ScYAl2O6 (P-3m1) | PBEsol | minimum optical phonon frequency ω_min at the Γ point (imaginary modes negative) 121.2 1/cm | mean clamped-ion dielectric constant 4.005 | mean long-wavelength refractive index 2.001 | optical birefringence (extraordinary minus ordinary) -0.059
tin ditelluride (P-3m1, trigonal) | rev-vdW-DF2 | minimum optical phonon frequency ω_min at the Γ point (imaginary modes negative) 99.87 1/cm
Pd5AuIn4 (P4/mmm, tetragonal) | MACE-MPA-0 (machine-learned potential) | minimum optical phonon frequency ω_min at the Γ point (imaginary modes negative) 37.82 1/cm
MgPt5Sn (P4/mmm) | PET-OMat-S (machine-learned potential) | minimum optical phonon frequency ω_min at the Γ point (imaginary modes negative) 62.35 1/cm
NbCu (P4/nmm, tetragonal) | SevenNet-l3i5 (machine-learned potential) | minimum optical phonon frequency ω_min at the Γ point (imaginary modes negative) 118.7 1/cm
Sr3Mg2Ag2P4 (P-3m1, trigonal) | PBEsol | minimum optical phonon frequency ω_min at the Γ point (imaginary modes negative) 57.29 1/cm
C18H8N4O2 (P21/c, monoclinic), under 2 GPa pressure | MACE-MPA-0+D3(BJ) (machine-learned potential) | minimum optical phonon frequency ω_min at the Γ point (imaginary modes negative) 37.42 1/cm
Pd2SbTe3 (P-3m1, trigonal) | PBEsol | minimum optical phonon frequency ω_min at the Γ point (imaginary modes negative) 74.45 1/cm